Computed values

Calculations on the InGaAs2(100) [zincblende (110)]/ZnWO4(110) heterojunction with r²SCAN+rVV10 with HSE06 band edges yield an E_v(InGaAs2) - E_v(ZnWO4) of 3.51 eV and an E_c(InGaAs2) - E_c(ZnWO4) of -0.280 eV. Calculations on P63/mmc Ti2InN(0001) on Pm-3m LaAlO3(110) with r²SCAN+rVV10 with HSE06 band edges (remark: this method failed a lab check: a barrier's change between two metals on one substrate) yield a Schottky barrier Φ_n of 0.377 eV and a Schottky barrier Φ_p of 4.49 eV. With r²SCAN+rVV10, we obtain for FePt(100) on top of BiAlO3(11-20) a shortest interatomic distance across the interface of 1.85 Å and an interfacial dipole shift of 0.0437 eV. With r²SCAN+rVV10, we obtain for ZnP2(001) on top of MgS(100) a work of separation of 0.491 J/m2, a shortest interatomic distance across the interface of 2.69 Å and an interfacial dipole shift of 0.443 eV. Calculations on Zn2PN3 in Cmc21 with r²SCAN yield a work of adhesion W_ad on Ag(001) (r2SCAN) of 0.75 J/m2, an interfacial energy with Ag(001) (r2SCAN) of 1.65 J/m2 and a r2SCAN wetting ratio with Ag(001) of 0.37. Calculations on Cmcm NbB(010) on Ibam Ba2ZnBi2(010) with r²SCAN+rVV10 (remark: this method failed a lab check: work of separation) yield a work of separation of 1.50 J/m2. With r²SCAN+rVV10, we obtain for Fe3Al2Si3(001) on top of KDyS2(0001) a work of separation of 0.516 J/m2, a shortest interatomic distance across the interface of 2.41 Å and an interfacial dipole shift of 3.51 eV. With r²SCAN+rVV10 with HSE06 band edges, we obtain for F-43m GaP(110) on P21/c La2Si2O7(011) an E_v(GaP) - E_v(La2Si2O7) of 2.31 eV and an E_c(GaP) - E_c(La2Si2O7) of -2.43 eV. With r²SCAN with HSE06 band edges, we obtain for an Ir3Mo electrode on amorphous HfO2 (remark: a learned potential made the glass; doubtful) a Schottky barrier Φ_p of 3.28 eV. With r²SCAN+rVV10, we obtain for Ag(111) on ZnO(10−10) (wurtzite structure) an interface spacing of 2.28 Å. With r²SCAN+rVV10, we obtain for BaSb2O6(11-20) on top of cubic CdS(100) a work of separation of 1.17 J/m2, a shortest interatomic distance across the interface of 2.13 Å and an interfacial dipole shift of -1.06 eV. With r²SCAN+rVV10 with HSE06 band edges, we obtain for the ZnV2O6(001)/rhombohedral Al2O3(01-12) heterojunction an E_v(ZnV2O6) - E_v(Al2O3) of -0.194 eV and an E_c(ZnV2O6) - E_c(Al2O3) of -4.81 eV.